Computed values

According to r2SCAN+rVV10, Tl9GdTe6 (space group I4/m) has an average Bader charge of Tl of 0.39 e, an average Bader charge of Gd of 1.73 e and an average Bader charge of Te of -0.88 e.
At the r2SCAN shifted to the HSE06 gap level, Ag3ScCl6 (space group R-3) shows a static refractive index n(0) of 1.93, an electronic dielectric constant of 3.73, a n(589 nm) of 1.98, a birefringence in the long-wavelength limit of 0.021, a birefringence Δn at 589 nm of 0.022 and a reciprocal dispersive power of 25.
At the r2SCAN level, BaSn2BrF5 (space group P4/nmm) shows an abs(C_Q) for Br of 9.66 MHz and a highest zero-field quadrupole resonance frequency of the Br nuclei of 4.83 MHz.
At the r2SCAN level, RbCmO2 (space group R-3m) shows an electron mass m* in the basal (ab) plane of 0.44 m_e and an electron effective mass along the c axis of 0.53 m_e.
According to r2SCAN, Rb3AlF7 (space group P4/mbm) has a calculated E_g of 0.00 eV.
According to r2SCAN, LaRh(BO3)2 (space group R-3) has a m_e* of 2.00 m_e.
According to r2SCAN, LaAgCd (space group P-6m2) has an occupation n_5d per La atom of 2.6, a barycentre of the filled part of the La 5d band referenced to the Fermi energy of -1.71 eV, an occupation n_4f per La atom of 0.2, a barycentre of the filled part of the La 4f band referenced to the Fermi energy of -1.20 eV, an occupation n_4d per Ag atom of 9.8 and a barycentre of the filled part of the Ag 4d band referenced to the Fermi energy of -4.91 eV.
At the r2SCAN level, Na5IrO6 (space group C2/m) shows a first-neighbor distance r(Ir–O) of 1.90 Å and a first-neighbor distance r(Na–O) of 2.27 Å.
According to r2SCAN, Ti2V2Mo (space group C2/m) has an orbital-resolved DOS at E_F for Ti 3d (eV⁻¹ per Ti atom) of 1.16, an orbital-resolved DOS at E_F for V 3d (eV⁻¹ per V atom) of 1.23 and an orbital-resolved DOS at E_F for Mo 4d (eV⁻¹ per Mo atom) of 0.60.
According to r2SCAN, ReIr2 (space group Cmcm) has an imaginary part of the interband dielectric function at 3 eV of 33 and an imaginary part of the interband dielectric function at 5 eV of 14.
According to r2SCAN+rVV10, NH4Sc(NH3)F4 (space group C2) has an electron effective mass m_e* at 2° from c of 3.3 m_e, a m_n* at 2° to the bc-plane normal of 11 m_e and an electron effective mass along the b axis of 19 m_e.
At the r2SCAN level, KTlAgF6 (space group C2) shows an E_form of -1.99 eV/atom.
According to r2SCAN+rVV10, FeVTe4 (space group Pmn21) has a DOS at E_F of 0.38 per eV per atom.
At the r2SCAN+rVV10 level, BaAuBi (space group P63/mmc) shows an elastic tensor component C11 of 106 GPa, an elastic tensor component C12 of 50.4 GPa, an elastic tensor component C13 of 21.9 GPa, an elastic tensor component C33 of 55.7 GPa and an elastic tensor component C44 of 23.6 GPa.
According to r2SCAN shifted to the HSE06 gap, CsBaPO4 (space group P21/m) has an E_onset (direct absorption, α = 1/μm) of 7.00 eV, a calculated absorption onset relative to the band gap of 0.79 eV, an E_onset (direct absorption, α = 10/μm) of 7.47 eV, an absorption coefficient at 589 nm from direct transitions of 0.00 per μm and an ideal solar cell efficiency for a 0.5 μm thick absorber with direct absorption only of 0.0 %.
According to r2SCAN+rVV10 shifted to the HSE06 gap, Cs2TlSb (space group P21/m) has an index of refraction at 589 nm for light polarized 39° from the c-axis of 2.45, a refractive index for 589 nm light polarised at an angle of 20° to the a-axis of 3.19 and a n (E ∥ b, λ = 589 nm) of 3.66.
According to r2SCAN, YNb3Se6 (space group P63/mcm) has an occupation n_4d per Y atom of 1.8, an occupation n_4d per Nb atom of 4.2, a niobium 4d band centre (filled states only, valence band top at zero) of -2.96 eV, an occupation n_4p per Se atom of 4.4 and a selenium 4p band centre (filled states only, valence band top at zero) of -4.02 eV.
At the r2SCAN level, Cu3Ga2(SeO3)6 (space group P21/c) shows a calculated smallest direct gap of 1.22 eV.
According to r2SCAN, Fe2RhPd2 (space group C2/m) has an E_form of -0.10 eV/atom.
According to r2SCAN, Ta2NiRu5B2 (space group P4/mbm) has an electronic density of states N(E_F) with SO coupling of 0.44 per eV per atom and a cohesive energy with SOC of 6.68 eV/atom.
At the r2SCAN+rVV10 level, CsRb2BAs2 (space group C2/c) shows an occupation n_5p per Cs atom of 6.0, a cesium 5p band centre (filled states only, valence band top at zero) of -9.11 eV, an occupation n_4p per Rb atom of 6.0, a rubidium 4p band centre (filled states only, valence band top at zero) of -11.78 eV, an occupation n_2p per B atom of 2.5 and an occupation n_4s per As atom of 1.6.
At the r2SCAN+U+rVV10 level, RbVSbI6 (space group P312) shows a V spin moment magnitude (with SOC) of 2.68 μ_B.
According to r2SCAN, CmAg5 (space group F-43m) has a 400–700 nm absorption cross section per volume of a sphere in water in the small-particle limit of 26 μm²/μm³ and a 700–1350 nm absorption cross section per volume of a sphere in water in the small-particle limit of 5.2 μm²/μm³.
According to HSE06, Rb2MgNiF6 (space group P4/mmm) has a calculated smallest direct gap of 6.51 eV.